{"compound": "ZrSiO4", "space_group": "I41/amd", "system": "oxygen monovacancy, charge 0, atom: O with 1 Si at 1.65 Å and 2 Zr at 2.14 to 2.24 Å, 2.4 Å from the defect", "method": "PBEsol ΔSCF on r2SCAN geometries", "remark": "such values missed their lab check", "O 1s core-level shift (CLS) referenced to the ideal bulk crystal [eV]": 0.19}
{"compound": "Al(110) slab, initially bare, with F surface coverage of 8.9 atoms per square nanometre", "system": "removal of one surface atom as AlF(g), 0.90 nm^2 surface supercell", "method": "r2SCAN+rVV10", "remark": "not checked against measurements; a rebuilt layer, which a real surface needn't reach; an upper bound", "minimum removal energy over the sites sampled, any ligands coming from the surface [eV]": 2.99}